According to r²SCAN, lanthanum borogermanate stillwellite (P31) has a density of 5.14 g/cm^3, an energy relative to competing phases of 3 meV per atom and a cohesive energy (E_coh) of 6.27 eV per atom.

At the r²SCAN level, Pr6MoO12 (R-3) shows a lattice thermal conductivity along the most conductive direction at 300 K (BTE, r2SCAN) of 3.64 W/(m·K).

According to Meep, on r²SCAN, CuCo4Se8 (F-43m) has a wire-grid PER at 248 nm of 16.8 dB and an optical transmission through the wire-grid polarizer (WGP) at 248 nm of 42 %.

According to PBEsol, for the best-conducting or the mean polarisation, In3Te2Se2 (C2/m) (wavelength: 633, thickness: 10) (remark: above a zero of ε1 at 0.83 eV that is too damped to count) has a lowest plasmon energy (best-conducting or mean polarization) of 14.39 eV.

According to r²SCANh, YAgTe2 (P-421m) has a formation energy from the elements of -1.16 eV per atom.

At the HSE06+D3 level, CrVO4-type indium vanadate shows a computed lowest direct bandgap of 4.85 eV, a density of 4.81 g/cm^3 and an energy relative to competing phases of -50 meV per atom. In the lab, InVO4 (phase not stated) shows a density of 4.61 g/cm³ (crystalline phase).

At the HSE level, BiScSe3 (P21/m) shows a computed E_gap of 1.54 eV.

According to ensemble Monte Carlo (on r²SCAN's valleys corrected by HSE06), Na3AlP2 (Ibam) (remark: with couplings borrowed from higher states) has an electron v_d (100 kV/cm) of 0.54 10⁷ cm/s.

According to r²SCAN, Zn3Al2S6 (R3) has a phononic thermal conductivity κ_ph parallel to the crystallographic a axis at 300 K from the BTE at the r2SCAN level of 11.44 W/(m·K), a b-axis lattice thermal conductivity at 300 K from the Boltzmann transport equation with r2SCAN of 11.44 W/(m·K), a κ_L,c(300 K) from DFT (r2SCAN) + phonon BTE of 10.64 W/(m·K), a Λ at κ_cum/κ_L = 0.5 (r2SCAN phonon BTE, 300 K) of 229.5 nm, a mean κ_lat at 300 K with no phonon–isotope scattering (r2SCAN phonon BTE) of 11.41 W/(m·K) and a r2SCAN BTE 4ph share of heat-carrying phonon scattering at T = 300 K of 9.1 %.

According to r²SCAN+rVV10, Ta3Pd2 (0001) (R-3m) has a surface formation energy of 2.16 J/m^2.

According to r²SCAN+rVV10, the (112) surface of Ba4Sn2Bi5 (P2/m) has a surface formation energy of 0.52 J/m^2.

According to isotropic Eliashberg theory in r²SCAN, HoRh2Ge2 (I4/mmm) has a T_c (iso. Eliashberg, r2SCAN) of 0.4 K.

At the HSE06 with spin-orbit coupling where it matters level, Sn(SCN)2 (tin(II) thiocyanate) (P-1) shows a conduction-band effective mass of 1.43 m_0.

At the GGA-PBEsol level, NbVInC (P-3m1) shows a rigidity modulus of 102 GPa and an E of 253 GPa.

At the vdW-DF3-opt2 level, PdTe2 (palladium ditelluride) (P-3m1) shows a magnetization M of 0.00 μ_B/atom.

At the GGA-PBEsol level, La2CdGe3 (Pnma) shows a magnetization M of 0.00 μ_B/atom.

At the r²SCAN+rVV10 level, RbLiMoO4 (rubidium lithium molybdate) (Cc) shows an incompressibility of 26 GPa.

According to Boltzmann equation in r²SCAN+rVV10, Ca2Ga2SeS4 (P-3m1) has a ratio of coherence conductivity κ_c to total lattice thermal conductivity κ_L at 300 K (BTE with the r2SCAN functional) of 2.07 %, a κ_L,max/κ_L,min (r2SCAN+vdW, 300 K) of 6.43, a lowest directional κ_L at 300 K (r2SCAN, phonon BTE) of 1.65 W/(m·K), a r2SCAN+vdW average phonon linewidth-to-frequency ratio at 300 K of 1.4 % and an average κ_L at 300 K (BTE, r2SCAN) of 7.64 W/(m·K).

According to a fit to the RPA's screening (on r²SCAN's bands), AuInTe2 (C2/c) has an inverse screening length μ of 1.18 Å⁻¹.

At the phonons at Γ and the response to a field (r²SCAN) level, Al2S3 (R-3c) shows a static dielectric constant used in AMSET of 14.4 and an effective PO phonon energy ħω_PO of 56 meV.

At the r²SCAN+rVV10 level, Rb2CuBr5 (P4/mmm) shows a magnetization M of 0.00 μ_B/atom.

At the r²SCAN, without spin-orbit coupling, averaged at 300 K, over all directions level, Ag3VO4 (I-42m) shows a mean hole effective mass m_h* of 1.82 m_0.

At the r²SCAN level, Ba2TiO4 (P21/c) shows a magnetization M of 0.00 μ_B/atom.

According to Boltzmann equation in r²SCAN+rVV10, stannite-type Cu2HgGeTe4 has a ratio of coherence conductivity κ_c to total lattice thermal conductivity κ_L at 300 K (BTE with the r2SCAN functional) of 3.03 % and an average phonon linewidth-to-frequency ratio at 300 K from the Boltzmann transport equation with r2SCAN of 2.12 %.

At the r²SCAN+rVV10 level, GeSiTe3 (P-31m) shows an incompressibility of 31 GPa.

According to r²SCAN, Y3In5O12 (Ia-3d) has an electronic dielectric constant of 4.18, a min ω_opt(Γ) of 61 cm⁻¹ and a top of the phonon spectrum at Γ with the LO–TO correction applied of 686 cm⁻¹.

At the r²SCAN level, KCo4Sb12 (Im-3) shows a mean atomic volume of 22.5 Å³ per atom.

According to r²SCAN, Sc3PbB (Pm-3m) has a rigidity modulus of 72 GPa and an E of 168 GPa.

According to Boltzmann equation in r²SCAN, Cu2ZnGeTe2S2 (C2) has a ratio of coherence conductivity κ_c to total lattice thermal conductivity κ_L at 300 K (BTE with the r2SCAN functional) of 1.30 %, a κ_L anisotropy (max/min) at 300 K from the r²SCAN phonon BTE of 1.06, a lowest directional κ_L at 300 K (r2SCAN, phonon BTE) of 6.17 W/(m·K), an average phonon linewidth-to-frequency ratio at 300 K from the Boltzmann transport equation with r2SCAN of 2.10 % and an average κ_L at 300 K (BTE, r2SCAN) of 6.37 W/(m·K).

At the HSE06, with r²SCAN's spin-orbit correction level, Pb2MgUO6 (P21/c) (wavelength: 193, thickness: 2000, diameter: 80, bias: 5, gap: HSE06, bands: hse06) shows a computed photodiode band gap of 2.59 eV.

At the r²SCANh level, ScAlO3 (P63cm) shows a magnetization M of 0.00 μ_B/atom.

At the r²SCAN+rVV10 level, ZnSbO2Cl (P21/m) shows an incompressibility of 52 GPa.